Simulation summary

Task: estimate the r2SCAN+rVV10 with HSE06 band edges result for Sn_In in monoclinic LaInGeS4 [P21] (at the chemical potential limit most favorable to the defect).
Answer: formation energy with Fermi level in mid gap 0.03 eV

Task: estimate the r2SCAN+rVV10 with HSE06 band edges result for Te on Sb's site in YSbS3 [P21/m] (in the growth that favours it most) (remark: further charges may be stable).
Answer: formation energy with Fermi level in mid gap 0.64 eV

Task: estimate the r2SCAN with HSE06 band edges result for H_i in CuAu-ordered copper aluminum disulfide (at the chemical potential limit most favorable to the defect).
Answer: formation energy with Fermi level in mid gap 1.83 eV

Q: What does r2SCAN+rVV10 with HSE06 band edges give for In_Ba in monoclinic Ba3In2P4 [C2/c] (Wyckoff 4e, fractional coordinates (0, 0.1, 0.25), defect formation energy minimized over allowed chemical potentials) (remark: further charges may be stable)?
A: The formation energy with Fermi level in mid gap is 1.13 eV.